According to harmonic transition-state theory on optB88-vdW//rev-vdW-DF2, (CH₃)₃CNH₂* → CH₃C(CH₂)(CH₃)NH₂* + H* on Mo(110) precovered with 2.7 CH₂CHCH₂/nm² (lateral cell area: 1.12 nm²) (remark: the same calculation in rev-vdW-DF2 missed its lab check on clean surfaces' barriers; any barrier to entering the layer is left out; may be too fast, as any rise to the separated fragments isn't counted) has a log10(reaction probability per collision from the gas) at 300 °C, site blocking by the layer ignored of -1.5.